Computed values

an isolated pair of neutral Mg and Os atoms, lowest electronic state found, head-on collision, by centre-of-mass energy by scalar-relativistic PBE0 (remark: not checked against measurements) -> r_min at 300 eV 0.773 Å, r_min at 1000 eV 0.546 Å, r_min at 3000 eV 0.3775 Å